P4/mbm Nb3Si2(100) on Pmn21 Te2SO7(010) was studied in r2SCAN+rVV10, where its shortest film–substrate distance equals 2.11 angstrom and its dipole-induced potential shift at the interface equals -2.80 eV. Within r2SCAN+rVV10, the tetragonal Mo3B2(100)/orthorhombic ThS2(100) interface is found to have a shortest film–substrate distance of 2.04 angstrom and a dipole-induced potential shift at the interface of -1.42 eV. the rhombohedral Ti2O3(0001)/zinc-blende ZnTe(111)B interface was studied in r2SCAN+rVV10, where its shortest film–substrate distance equals 2.59 angstrom and its dipole-induced potential shift at the interface equals -0.748 eV. the bcc V(110)/c-BN(110) interface was studied in r2SCAN+rVV10, where its shortest film–substrate distance equals 2.00 angstrom and its dipole-induced potential shift at the interface equals 0.0813 eV. the cubic Laves phase PrPt2(110)/orthorhombic LaAsTe(001) interface was studied in r2SCAN+rVV10, where its shortest film–substrate distance equals 2.44 angstrom and its dipole-induced potential shift at the interface equals 0.238 eV. the MAX-phase Ti2AlN(0001)/orthorhombic GeAsSe(001) interface was studied in r2SCAN+rVV10, where its shortest film–substrate distance equals 2.43 angstrom and its dipole-induced potential shift at the interface equals -0.0479 eV. the fcc Cu(100)/pyrochlore Gd2Sn2O7(110) interface was studied in r2SCAN+rVV10, where its shortest film–substrate distance equals 1.94 angstrom and its dipole-induced potential shift at the interface equals 0.585 eV. Within r2SCAN+rVV10, R-3m Y2C(0001) on R3m MoS2(0001) is found to have a shortest film–substrate distance of 2.68 angstrom and a dipole-induced potential shift at the interface of -1.12 eV. the hexagonal ZnS(0001)A [4H polytype]/cubic C(111) interface was studied in r2SCAN+rVV10, where its shortest film–substrate distance equals 1.90 angstrom. the cubic NiAl(111)/rhombohedral CrGeTe3(0001) interface was studied in r2SCAN+rVV10, where its shortest film–substrate distance equals 2.45 angstrom and its dipole-induced potential shift at the interface equals -0.271 eV. Within r2SCAN+rVV10, the D03 Fe3Si(110)/cubic CoCr2O4(110) interface is found to have a shortest film–substrate distance of 1.92 angstrom and a dipole-induced potential shift at the interface of -0.0297 eV. the fcc Pt(111)/orthorhombic Ca2Sn(100) interface was studied in r2SCAN+rVV10, where its shortest film–substrate distance equals 2.60 angstrom and its dipole-induced potential shift at the interface equals 3.48 eV. Within r2SCAN+rVV10, Im-3m Ta(110) on P63mc BeO(11-20) is found to have a shortest film–substrate distance of 2.21 angstrom and a dipole-induced potential shift at the interface of 1.49 eV. the tetragonal Hf2Ge(112)/orthorhombic TcP3(100) interface was studied in r2SCAN+rVV10, where its shortest film–substrate distance equals 2.46 angstrom and its dipole-induced potential shift at the interface equals -1.64 eV. the bcc Ta(110)/rhombohedral Al2O3(0001) interface, fit 3 was studied in r2SCAN+rVV10, where its shortest film–substrate distance equals 2.35 angstrom and its dipole-induced potential shift at the interface equals 1.58 eV. the cubic Ir(100)/rhombohedral RbLaO2(10-14) interface was studied in r2SCAN+rVV10, where its shortest film–substrate distance equals 2.04 angstrom and its dipole-induced potential shift at the interface equals 3.82 eV.